DFT results

compound & theory & remark & result \\
\hline
BaMoO₄(112) (I4₁/a) with a RbSmO₂(10-14) (R-3m) overlayer & r²SCAN+rVV10 & - & interfacial work of separation 0.85 J/m2; shortest interatomic distance across the interface 2.54 Å; dipole-induced potential shift at the interface -1.59 eV \\
film of Zr₀.₇Nb₀.₃O₁.₃₁N₀.₅₆ on 4H-SiC & r²SCAN with hybrid band edges & a learned potential made the glass; this method failed a lab check: barrier for electrons & conduction band offset E_c(Zr₀.₇Nb₀.₃O₁.₃₁N₀.₅₆) − E_c(4H-SiC) -0.842 eV \\
NiGa on InAlP2(110) & r²SCAN with HSE06 band edges & this method failed a lab check: a barrier's change between two contacts on one III–V crystal; this method failed a lab check: a barrier's change between two nitrides or other such compounds on Si or Ge & electron Schottky barrier 1.01 eV; hole Schottky barrier 1.23 eV \\
CdS(110) (F-43m) on a CuGaTe₂(110) (I-42d) substrate & r²SCAN+rVV10 with dielectric-dependent hybrid r²SCAN band edges & this method missed its lab check & conduction band offset E_c(CdS) − E_c(CuGaTe₂) -0.49 eV \\
Fd-3m SrPd2(110) on Cmcm Sr2Ta2O7(010) & r²SCAN+rVV10 with HSE06 band edges & this method failed a lab check: a barrier's change between two metals on one substrate & electron Schottky barrier 0.02 eV; hole Schottky barrier 4.34 eV \\
BiOI(001) (P4/nmm) with a ScSe(100) (Fm-3m) overlayer & r²SCAN+rVV10 & this method failed a lab check: work of separation & interfacial work of separation 0.77 J/m2 \\
Li(110) in contact with B-terminated ScB₂(11−21) & r²SCAN+rVV10 & - & interfacial work of separation 2.60 J/m2; work of adhesion (capped at twice the metal surface energy) 1.10 J/m2; equilibrium contact angle 0 degrees; separation between the metal and substrate slabs 1.44 Å \\
VPt₂/GaN(10-10) contact & r2SCAN & - & interfacial energy 1.95 J/m2 \\
F-43m AlAs(110) on Pnma Sb2S3(100) & r²SCAN+rVV10 with HSE06 band edges & - & valence band offset E_v(AlAs) − E_v(Sb₂S₃) 0.89 eV; conduction band offset E_c(AlAs) − E_c(Sb₂S₃) 1.09 eV \\
Nb₄O₅(201) (P4₂/nmc) with a Zr(10-11) (P6₃/mmc) overlayer & r²SCAN+rVV10 & - & interfacial work of separation 3.09 J/m2; shortest interatomic distance across the interface 2.03 Å; Φ(Zr) − Φ(Nb₄O₅) 0.09 eV \\
Pnma CaSnO3(010) on Pm-3m SrTiO3(100) & r²SCAN+rVV10 with dielectric-dependent hybrid r²SCAN band edges & this method missed its lab check & valence band offset E_v(CaSnO₃) − E_v(SrTiO₃) -1.11 eV; conduction band offset E_c(CaSnO₃) − E_c(SrTiO₃) 0.58 eV \\
interface of Si₁₋ₓSnₓ (x = 0.03125) with Si₁₋ₓGeₓ (x = 0.3125) (substrate: Si(001)) & HSE06+SOC & - & conduction band offset E_c(Si₀.₆₈₇₅Ge₀.₃₁₂₅) − E_c(Si₀.₉₆₈₇₅Sn₀.₀₃₁₂₅) 0.112 eV; valence band offset E_v(Si₀.₉₆₈₇₅Sn₀.₀₃₁₂₅) − E_v(Si₀.₆₈₇₅Ge₀.₃₁₂₅) -0.187 eV; calculated band gap of Si₀.₉₆₈₇₅Sn₀.₀₃₁₂₅ 0.971 eV; calculated band gap of Si₀.₆₈₇₅Ge₀.₃₁₂₅ 0.896 eV \\
PtS₂(0001) (P-3m1) with an AuSn(10-11) (P6₃/mmc) overlayer & r²SCAN+rVV10 & this method failed a lab check: work of separation & interfacial work of separation 0.66 J/m2 \\
MgY on InGaAs2(110) & r2SCAN & - & interfacial energy -1.91 J/m2 \\
Fm-3m SrF2(110) on P4/mmm TiAl(110) & r²SCAN+rVV10 & this method missed its lab check & bulk-crystal DC dielectric constant of the film material in the thickness direction 6.49; ion-clamped dielectric constant of the film's bulk crystal perpendicular to the film plane 2.18 \\
AgYTe₂(001) (P-42₁m) on a Ca₃VN₃(100) (Cmcm) substrate & r²SCAN+rVV10 with HSE06 band edges & - & valence band offset E_v(AgYTe₂) − E_v(Ca₃VN₃) -0.21 eV; conduction band offset E_c(AgYTe₂) − E_c(Ca₃VN₃) -0.68 eV \\